DFT results

crystal	symmetry	theory	mean atomic volume [Å^3/atom]
orthorhombic CaLaGaSi	Amm2	vdW-DF	27.1